Simulation summary

the first transition state in the aqueous cleavage of the Zn-O bond of Zn(OH)(H2O)2-OZn(OH)(H2O)2 (a cluster model of an oxide of In, Ga, Zn or Sn, such as IGZO or ITO) by HCl, 3 further explicit waters, etchant at 1 mol/L, its parts already together, a path on which the metal first binds the new group; at this point: Zn-Cl forms and Zn-O breaks by ωB97M-V/SMD//B3LYP-D4 → Wiberg bond order between the central Zn and the leaving O 0.17, partial charge on the central Zn from IAO population analysis 1.54 e, IAO charge on the leaving O -1.10 e, Wiberg bond index of the forming Zn–Cl bond 0.07
aqueous-phase transformation of the distorted octahedral complex [Zr(OH)4(H2O)2] into the trigonal bipyramidal complex [Zr(OH)4(H2O)] (both singlets), balanced with H2O(l) by r2SCAN-D4/SMD//B3LYP-D4 with no outer waters (remark: not checked against measurements) → standard Gibbs energy change at 25 °C 7.3 kJ/mol
elemental ruthenium (P6_3/mmc), interstitial nitrogen at the prism-plane ⟨a⟩-type edge dislocation, 1/3⟨11-20⟩(1-100) slip system, line direction ξ = [0001], 1 defect per 8.5 Å of line length by RPBE on PBEsol geometries (remark: the same calculation in r2SCAN missed its lab check in other metals) → E_b to the dislocation, positive if attractive 1.90 eV
antipolar orthorhombic (Pbca) ZrO2 with Sb on 6.25% of the cation sites and compensating vacancies on 1.56% of the O sites, stress-free, one quasi-random Zr30Sb2O63 cell by r2SCAN+rVV10 → effective coordination number of Sb 5.2, mean bond length around Sb 2.191 Å, effective coordination number of Zr 6.8, mean bond length around Zr 2.148 Å, effective coordination number of O 3.4, mean bond length around O 2.148 Å
attack of HCl(aq) that breaks the Si–N bond of Si(NH2)2F-NHSiH3 (a cluster representing silicon nitride), associative mechanism, 3 additional explicit waters, preformed etchant complex at 1 mol/L by DLPNO-CCSD(T)/CBS//B3LYP-D4 plus ωB97M-V/SMD solvation (remark: this method missed its lab check) → G(INT3, adduct) − G(separated reactants) at 25 °C -67.0 kJ/mol, Gibbs free energy of TS4 (Si–Cl bond formation) relative to the separated reactants at 25 °C 10.5 kJ/mol, relative Gibbs energy of intermediate 4 (adduct, 25 °C, separated reactants taken as zero) -14.6 kJ/mol, ΔG(TS5, Si-N breaking) at 25 °C relative to separated reactants 10.1 kJ/mol, relative Gibbs energy of the post-reaction complex (25 °C, separated reactants as zero) -40.6 kJ/mol
carbon (Fd-3m), interstitial chromium by DD-RSH-CAM (remark: a lower state may be missing; a charge may not be stable; this method missed its lab check) → lowest stable charge state -2 e
Si0.5Ge0.5(100)(2×1) with two H per dimer (one on each atom), etch step (*Ge)2(*GeH)Si(OH) + H2O(g) + H2O(g) → (*Ge)2Si(OH)2 + *GeH2 + H2O(g) (H2O breaking the Si-Ge dimer bond, with a second H2O as the proton's relay), fourfold-coordinated Si, initially 1.66 Å from O and 2.39/2.39/2.46 Å from its Ge neighbors, 2.46 Å bond dissociates, 1.22 nm² simulation cell by r2SCAN+rVV10 (remark: not checked against measurements; one random arrangement of the alloy) → coadsorption energy E_coads of both reactant molecules (negative = bound) -0.94 eV, E_rxn (non-interacting products minus non-interacting reactants) -1.00 eV, ΔE_rxn (separated reactants → separated products, best site found) -1.06 eV, energy of the adsorbed products relative to the separated reactants -1.23 eV, desorption energy E_des of the volatile product 0.23 eV
molybdenite (molybdenum(IV) sulfide) (P6_3/mmc), interstitial oxygen by DD-RSH-CAM → nearest-neighbour O–S distance, charge state 0 1.45 Å
otherwise H-covered Si(001)-2×1 with rebonded SB steps, reaction SiCl4(g) → SiCl3* + Cl* (dissociative adsorption) at the two atoms of the upper terrace's last dimer (bare Si and bare Si), 4.73 nm² cell by RPBE//r2SCAN+rVV10 (remark: not checked against measurements) → reactant adsorption energy (negative if bound) 0.24 eV, reaction energy relative to the separated reactants -1.65 eV
reaction TaFCl3(g) + e⁻ → TaFCl2⁺(g) + Cl⁻(g) + e⁻ by ωB97M-V//ωB97X-D3(BJ) (remark: not checked against measurements) → 0 K thermochemical threshold energy 8.48 eV
wurtzite gallium mononitride, cadmium incorporated on the gallium sublattice neighboring interstitial hydrogen, Cs-symmetric defect, net charge 0 by r²SCAN → H-N bond distance at the defect site 1.025 Å, H···A distance (A = nearest acceptor faced by the defect H, here N) 2.199 Å, net integrated spin magnetization 0 μ_B
dissociation of adsorbed IrF into adsorbed Ir and F on Ir(111) with 2.9 preadsorbed I atoms per nm², surface cell area 1.03 nm² by RPBE//rev-vdW-DF2 (remark: this method puts whole depositions too far uphill) → reaction energy E_rxn, non-interacting separate adsorbates 0.86 eV